Calculated properties

the reaction SiI2* → SiI* + I* on Si-terminated tetragonal MoSi2(112) was studied in rev-vdW-DF2, where its stretched Si-I bond length in the TS geometry (bond breaking) equals 2.63 Å, its TS imaginary mode frequency with a frozen slab (absolute value) equals 17 cm-1, its total net Bader charge of the adsorbed species in the TS geometry equals -0.27 e and its ZPE correction to the forward barrier equals -0.01 eV.